| Crystal | System | Functional | Remark | ¹⁷O quadrupole coupling C_Q (eQV_zz/h) [MHz] |
|---|---|---|---|---|
| low-density non-crystalline InGaZnO₄ (mass density 5.53 g/cm³) | O atom (bonded to 1 In, 2 Ga and 1 Zn; 2.46 Å from the defect) at interstitial H (charge -1; as H on metal; nearest metals Ga at 1.6 Å, Zn at 2.0 Å, Ga at 2.6 Å, Zn at 3.1 Å and In at 3.2 Å) | HSE06 on r²SCAN geometries | such values missed their lab check; a learned potential made the glass; usually not the lowest form at this charge | -1.88 |